Simulation summary

Within DFT-PBE, neutral antisite selenium on the sulfur sublattice (SeS) (site 2 of 7) in NbW3S7Se (P3m1) (vs. pure elements, 36 atoms/cell) (remark: doubtful: it includes the strain energy of another functional's geometry) is found to have an E_f of 0.52 eV. Within PET-OMat-S (machine-learned potential), a neutral Cd-on-Zn antisite (site 2 of 4) in CdZn4Se5 (Cm) (30-atom cell, from the pure elements) is found to have an E_f of 0.23 eV. Within MACE-MPA-0 (machine-learned potential), a neutral gallium monovacancy (VGa) in InGa2Sb3 (I-4m2) (vs. pure elements, 30 atoms/cell) is found to have an E_f of 1.36 eV. A neutral phosphorus monovacancy (VP) in zinc-blende InP (F-43m) (In-rich limit, 32-atom supercell) was studied in PET-OMat-S (machine-learned potential), where its E_f equals 1.70 eV.